r²SCAN predicts that MnRu₇Si₄ in Cc, #9 (well-separated dopants) (remark: doubtful: it includes the strain energy of another functional's geometry) has an E(pair) − E(isolated defects) of -0.056 eV.